DFT results

Crystal & Symmetry & Case & Theory & Remark & Result & measured \\
\hline
(100)-oriented θ-Al$_{2}$O$_{3}$ surface & C2/m, monoclinic & 17.3 Å film & PBEsol+D3(BJ) & doubtful: it includes the strain energy of another functional's geometry & surface energy per unit area 1.36 J/m² & Al2O3 (phase not stated): mean surface energy = 0.905 J/m² (face) \\
tetragonal cadmium mercury iodide CdHgI$_{4}$ & P-4m2, tetragonal & S substituting for I (next to 2 Cd), 1 in 16 & PET-OMat-S+D3(BJ) (machine-learned potential) & - & substitution energy E$_{sub}$ 1.79 eV & - \\